α-cristobalite SiO2(101) with 4.9 Q³ silanols/nm², C atom (in C4H13N2O3Si; bonded to 3 H and N; one of 3 alike) of the adsorbed product of the step O-SiH(NMe2)2* + O3 → O-SiH(NMe2)(NMeCH2-OOOH)* (earlier: SiH(NMe2)3 binds at O-H and loses NMe2 as HNMe2), coverage 0.61 per nm² by HSE06 ΔSCF on r2SCAN+rVV10 geometries (remark: its lab check passed, but had no case like this; the product may have lower forms) → BE(C 1s) relative to E_vac of the surface prior to adsorption (single-line experimental calibration) 291.42 eV